Simulation summary

rev-vdW-DF2 gives InTa3Bi5 [#191] a computed energy gap of 0.0 eV.
DFT (r2SCAN) gives BaCaN4 [#5] (applied [001]–[010] shear of +1.5%) an electronic DOS in a window of about ±0.2 eV centered on the Fermi energy of 0.443 states/eV per atom, an E_strain of 0.407 meV/atom and a shear stress σs of 0.549 GPa.
revPBE0 gives beta-cristobalite SiO2 [#122] (applied [100]–[001] shear of +6.75%) a computed energy gap of 8.3 eV. In experiments on unstrained SiO2 (quartz, P3121), the band gap is 9.0 eV (approximate).
DFT (r2SCAN) gives Y4Si5Ge [#12] a formation enthalpy of -0.7 eV atom⁻¹.
DFT-PBEsol predicts that Sc8In2AlGa [#44] (biaxially strained by +4.5% in the (100) plane, cell otherwise fixed) has a computed energy gap of 0.0 eV.
HLE17 gives BaFe2P4O14 [#15] (remark: not the ground state) a max. atomic spin moment ms of 4.132 μ_B.
EAM (force field) gives Fe6PtPd [#225] (+1.5% axial strain along [001] at fixed cross-section) an E_strain of 1.447 meV/atom and a σ (uniaxial, tension positive) of 2.523 GPa.
MACE-MPA-0 (machine-learned potential) predicts that Y2Si2Se7 [#12] has a modulus of rigidity (Hill average) of 13.60 GPa, a Young's modulus E in the Hill approximation of 35.97 GPa, a polycrystalline Poisson's ratio ν (Hill average) of 0.323, a longitudinal sound velocity vl (polycrystalline) of 3.584 km/s, an isotropic aggregate VS of 1.833 km/s and a θD from the mean sound velocity of 198.2 K.
MACE-MPA-0 (machine-learned potential) predicts that YV2Co2 [#139] (remark: doubtful: it relaxed to a cell whose proportions differ from the given one's by over 8%) has a min. optical phonon freq. at Γ (imag. as negative) of 94.60 cm^-1.
HSE12 gives Na4Ag2I5Cl [C2/m] a computed smallest valence-to-conduction band gap at the same k-point of 3.906 eV.
Stillinger-Weber (force field) gives Zn4TeSSe2 [#8] (uniaxial [010] strain of -2.4%) an E_strain of 4.809 meV/atom and a σ (uniaxial, tension positive) of -2.699 GPa.
evGW0@PBEsol gives Ca3MgS4 [#65] an energy at which optical absorption first reaches 10 per micrometre of 5.463 eV, a reflectance at 589 nm of 12.93 %, an index of refraction at 589 nm of 2.123, an extinction coefficient at 589 nm of 0.000, an index of refraction at 193 nm of 3.064 and an extinction coefficient at 193 nm of 0.986.
hybrid DFT (HSE06) predicts that Bi2SbS2 [#12] (+3% (001) biaxial strain) has a computed smallest valence-to-conduction band gap at the same k-point of 0.894 eV, an E_strain of 6.731 meV/atom and a ⟨σ∥⟩ (tension positive) of 1.334 GPa.
DFT (LDA) gives Fe3SnSe2 [#194] (remark: without LO-TO splitting) a highest phonon wavenumber at q = 0 (without LO–TO splitting) of 337 cm^-1.
r2SCAN+rVV10 predicts that VPdTe4 [Cm] has a formation enthalpy of -0.4 eV atom⁻¹.
DFT-PBEsol predicts that Pt3Ni [#123] (+1.6% axial strain along [001] at fixed cross-section) has a magnetization M of 0.4 Bohr magnetons per atom.